Crystal, Functional, Remark, Thermochemical threshold energy at 0 K [eV]
gas-phase dissociative electron attachment e⁻ + Ti(NMe2)(OH)2 → Ti(OH)2 + NMe2⁻, ωB97M-V//ωB97X-D3(BJ), not checked against measurements, 3.00
gas-phase ion-pair formation e⁻ + MoCp2Cl2 → MoCp2Cl⁺ + Cl⁻ + e⁻, PBE0-D3(BJ)//ωB97X-D3(BJ), not checked against measurements; a ground state's spin is unsure, 5.60